Calculations on TiZrSe4S2 (space group Pm, No. 6) with vdW-DF-cx yield an E_f of -1.06 eV/atom.
With r2SCAN meta-GGA, we obtain for HgCa6PoO2 (space group Fm-3m, No. 225) an E_f of -1.67 eV/atom.
With r2SCAN meta-GGA, we obtain for LiIrO3 (space group C2/m) an E_f of -1.23 eV/atom.
With r2SCAN+rVV10, we obtain for Be2Na2GeSe (space group Pmma, No. 51) an E_f of -0.36 eV/atom.
Calculations on NaCuTe (space group Pnma) with HSEsol yield an E_f of -0.63 eV/atom.
Calculations on ZrSiO (space group P4/nmm, No. 129) with GGA-PBE yield an E_f of -1.78 eV/atom.
Calculations on AlPtLa (space group P-6m2, No. 187) with r2SCAN meta-GGA yield an E_f of -1.04 eV/atom.
With r2SCAN+D4, we obtain for ordered Ge0.5Si0.5F4 (space group P-421m, No. 113) an E_f of -2.97 eV/atom.
Calculations on Sr2(SO4)2·H2O (space group P3121, No. 152) with r2SCAN+rVV10 yield an E_f of -2.18 eV/atom.
With r2SCAN meta-GGA, we obtain for Mn2Rb3CAs2 (space group I4/mmm, No. 139) an E_f of -0.43 eV/atom.
Calculations on ZrBa3Sb2As3 (space group P63/mcm, No. 193) with r2SCAN meta-GGA yield an E_f of -1.05 eV/atom.
Calculations on HgLi2SiO4 (space group I-42m, No. 121) with r2SCAN meta-GGA yield an E_f of -2.13 eV/atom.
Measurements on PbF4 (I4/mmm) find a formation enthalpy of -225.1 kcal/mol (single crystal, 298 K). Calculations on PbF4 (space group P4/nbm) with r2SCAN+rVV10 yield an E_f of -2.06 eV/atom.
With r2SCAN meta-GGA, we obtain for Co6Ta5Hf2 (space group R-3m, No. 166) an E_f of -0.17 eV/atom.
Experiment gives FeSi2 (β-lebeauite, Cmce) a formation enthalpy of -19.4 kcal/mol (298 K). With r2SCAN meta-GGA, we obtain for fluorite-type iron disilicide an E_f of -0.08 eV/atom.
With GGA-PBE, we obtain for RhRuEu2Si2 (space group P-4m2, No. 115) an E_f of -0.79 eV/atom.